Computed values

With r²SCAN+rVV10, we obtain for Ba6AsS3Cl2 (C2/m) an atomic volume of 33.2 Å³ per atom. Calculations on Ga5Ru6Zn (Cmmm) with r2SCAN yield an atomic volume of 13.5 Å³ per atom.